Computed values

r2SCAN+rVV10 predicts that Pca2_1 HfO₂:(Al,Gd) with 6.25% Al and 6.25% Gd on the cation sublattice and 3.12% charge-compensating V_O on the O sublattice (at zero stress, single quasirandom Hf₂₈Al₂Gd₂O₆₂ supercell without domain walls, tensor axes: 1 long axis, 3 along P (P = 0 in fluorite)) (remark: not checked against measurements; the polar phase is strongly distorted) has an elastic constant C44 of 57 GPa, an elastic constant C55 of 16 GPa and an elastic constant C66 of 70 GPa.
LDA predicts that polar orthorhombic (Pca21) ZrO₂ with Ho on 6.25% of the cation sites and compensating vacancies on 1.56% of the O sites (at zero stress, single quasirandom Zr₃₀Ho₂O₆₃ supercell without domain walls, tensor axes: 1 long axis, 3 along P (P = 0 in fluorite)) (remark: not checked against measurements) has an elastic constant C44 of 80 GPa, an elastic constant C55 of 80 GPa and an elastic constant C66 of 114 GPa.